{"compound": "Lu3TeS2", "space_group": "P-3m1", "method": "PET-OMat-S (machine-learned potential)", "volume [Å³/atom]": 22.0}
{"compound": "ordered Sn0.1Ge0.3Si0.6", "space_group": "I-4m2, tetragonal", "method": "PBE0", "computed band gap [eV]": 1.52}
{"compound": "strontium cadmium silicide SrCdSi", "space_group": "P63/mmc, hexagonal", "system": "on the lattice of SrAgSi", "method": "DFT (PBEsol)", "resistivity times mean free path, ρλ (along c) [10⁻¹⁶ Ω m²]": 79.01}
{"compound": "La-Rh-Ag compound La2Rh2Ag", "space_group": "P2/m, monoclinic", "system": "-2.4% biaxial strain in the (001) plane", "method": "HSE06 hybrid DFT", "volume [Å³/atom]": 23.1}
{"compound": "V-Mo-Ru compound V2MoRu", "space_group": "Fm-3m, cubic", "method": "DFT (PBEsol)", "remark": "without LO-TO splitting", "highest zone-center phonon frequency [cm-1]": 255}
{"compound": "ordered In0.2Al0.8As0.8Sb0.2", "space_group": "R3m, rhombohedral", "method": "PET-MAD-S 1.6+D3(BJ) (machine-learned potential)", "formation energy [eV/atom]": -0.44}
{"compound": "Cd2SnSiBi4", "space_group": "I-42m", "method": "PBEsol+D3(BJ)", "computed band gap [eV]": 0.00}
{"compound": "Cd2SiGePAs3", "space_group": "P1", "method": "r2SCAN meta-GGA", "remark": "without LO-TO splitting", "highest zone-center phonon frequency [cm-1]": 439}